{"compound": "PdZrTe3", "space_group": "P2_1/m", "method": "r2SCAN+rVV10", "absorption cross section per unit volume of a small sphere in water from 400 to 700 nm [μm²/μm³]": 18, "absorption cross section per unit volume of a small sphere in water from 700 to 1350 nm [μm²/μm³]": 9.6}
{"compound": "Ti5MnCo4", "space_group": "P4/mmm", "method": "r²SCAN", "absorption cross section per unit volume of a small sphere in water from 400 to 700 nm [μm²/μm³]": 7.7, "absorption cross section per unit volume of a small sphere in water from 700 to 1350 nm [μm²/μm³]": 4.6}
{"compound": "ScAg3", "space_group": "Pm-3n", "method": "r²SCAN", "absorption cross section per unit volume of a small sphere in water from 400 to 700 nm [μm²/μm³]": 18, "absorption cross section per unit volume of a small sphere in water from 700 to 1350 nm [μm²/μm³]": 2.3}
{"compound": "Ca3Si2N2", "space_group": "P2_1/m", "method": "r²SCAN", "absorption cross section per unit volume of a small sphere in water from 400 to 700 nm [μm²/μm³]": 10, "absorption cross section per unit volume of a small sphere in water from 700 to 1350 nm [μm²/μm³]": 8.4}
{"compound": "Ca2MgCu4Ge3", "space_group": "P-4m2", "method": "r²SCAN", "absorption cross section per unit volume of a small sphere in water from 400 to 700 nm [μm²/μm³]": 23, "absorption cross section per unit volume of a small sphere in water from 700 to 1350 nm [μm²/μm³]": 6.9}
{"compound": "Mg8PdCu2", "space_group": "C2/m", "method": "r²SCAN", "absorption cross section per unit volume of a small sphere in water from 400 to 700 nm [μm²/μm³]": 12, "absorption cross section per unit volume of a small sphere in water from 700 to 1350 nm [μm²/μm³]": 3.0}
{"compound": "Ti3NiSi3", "space_group": "C2/m", "method": "r²SCAN", "absorption cross section per unit volume of a small sphere in water from 400 to 700 nm [μm²/μm³]": 14, "absorption cross section per unit volume of a small sphere in water from 700 to 1350 nm [μm²/μm³]": 5.3}
{"compound": "Fe4Rh2GaSi", "space_group": "P-4m2", "method": "r²SCAN", "absorption cross section per unit volume of a small sphere in water from 400 to 700 nm [μm²/μm³]": 14, "absorption cross section per unit volume of a small sphere in water from 700 to 1350 nm [μm²/μm³]": 4.9}
{"compound": "BaMg3Ga2", "space_group": "C2/m", "method": "r²SCAN", "absorption cross section per unit volume of a small sphere in water from 400 to 700 nm [μm²/μm³]": 14, "absorption cross section per unit volume of a small sphere in water from 700 to 1350 nm [μm²/μm³]": 5.7}
{"compound": "IrS2", "space_group": "P-1", "method": "r2SCAN+rVV10", "absorption cross section per unit volume of a small sphere in water from 400 to 700 nm [μm²/μm³]": 8.3, "absorption cross section per unit volume of a small sphere in water from 700 to 1350 nm [μm²/μm³]": 1.8}
{"compound": "Mg3InSn4", "space_group": "P4/mmm", "method": "r²SCAN", "absorption cross section per unit volume of a small sphere in water from 400 to 700 nm [μm²/μm³]": 7.0, "absorption cross section per unit volume of a small sphere in water from 700 to 1350 nm [μm²/μm³]": 1.8}
{"compound": "NbAuZnGa", "space_group": "Pmmm", "method": "r²SCAN", "absorption cross section per unit volume of a small sphere in water from 400 to 700 nm [μm²/μm³]": 12, "absorption cross section per unit volume of a small sphere in water from 700 to 1350 nm [μm²/μm³]": 7.0}
{"compound": "CrPt2Zn", "space_group": "I4/mmm", "method": "r²SCAN", "absorption cross section per unit volume of a small sphere in water from 400 to 700 nm [μm²/μm³]": 11, "absorption cross section per unit volume of a small sphere in water from 700 to 1350 nm [μm²/μm³]": 2.7}
{"compound": "Ba2Mg3GaSn4", "space_group": "P-4m2", "method": "r²SCAN", "absorption cross section per unit volume of a small sphere in water from 400 to 700 nm [μm²/μm³]": 13, "absorption cross section per unit volume of a small sphere in water from 700 to 1350 nm [μm²/μm³]": 6.0}
{"compound": "YIn2", "space_group": "P6/mmm", "method": "r²SCAN", "absorption cross section per unit volume of a small sphere in water from 400 to 700 nm [μm²/μm³]": 13, "absorption cross section per unit volume of a small sphere in water from 700 to 1350 nm [μm²/μm³]": 4.7}
{"compound": "CaRhSn2", "space_group": "Cmcm", "method": "r²SCAN", "absorption cross section per unit volume of a small sphere in water from 400 to 700 nm [μm²/μm³]": 18, "absorption cross section per unit volume of a small sphere in water from 700 to 1350 nm [μm²/μm³]": 8.2}
{"compound": "HfZrPt2", "space_group": "Amm2", "method": "r²SCAN", "absorption cross section per unit volume of a small sphere in water from 400 to 700 nm [μm²/μm³]": 16, "absorption cross section per unit volume of a small sphere in water from 700 to 1350 nm [μm²/μm³]": 5.3}
{"compound": "Zr2AuAl2", "space_group": "P4/mbm", "method": "r²SCAN", "absorption cross section per unit volume of a small sphere in water from 400 to 700 nm [μm²/μm³]": 12, "absorption cross section per unit volume of a small sphere in water from 700 to 1350 nm [μm²/μm³]": 4.3}
{"compound": "LaScGa2", "space_group": "Fm-3m", "method": "r²SCAN", "absorption cross section per unit volume of a small sphere in water from 400 to 700 nm [μm²/μm³]": 14, "absorption cross section per unit volume of a small sphere in water from 700 to 1350 nm [μm²/μm³]": 3.5}
{"compound": "Y6Cu5Zn", "space_group": "Cmmm", "method": "r²SCAN", "absorption cross section per unit volume of a small sphere in water from 400 to 700 nm [μm²/μm³]": 28, "absorption cross section per unit volume of a small sphere in water from 700 to 1350 nm [μm²/μm³]": 7.2}
{"compound": "Mg7Rh2In2", "space_group": "Immm", "method": "r²SCAN", "absorption cross section per unit volume of a small sphere in water from 400 to 700 nm [μm²/μm³]": 16, "absorption cross section per unit volume of a small sphere in water from 700 to 1350 nm [μm²/μm³]": 4.8}
{"compound": "TaVMo", "space_group": "P4/nmm", "method": "r²SCAN", "absorption cross section per unit volume of a small sphere in water from 400 to 700 nm [μm²/μm³]": 11, "absorption cross section per unit volume of a small sphere in water from 700 to 1350 nm [μm²/μm³]": 4.1}
{"compound": "SrPtSi", "space_group": "P2_13", "method": "r²SCAN", "absorption cross section per unit volume of a small sphere in water from 400 to 700 nm [μm²/μm³]": 17, "absorption cross section per unit volume of a small sphere in water from 700 to 1350 nm [μm²/μm³]": 5.9}
{"compound": "MgIr3B", "space_group": "P-62m", "method": "r²SCAN", "absorption cross section per unit volume of a small sphere in water from 400 to 700 nm [μm²/μm³]": 12, "absorption cross section per unit volume of a small sphere in water from 700 to 1350 nm [μm²/μm³]": 4.5}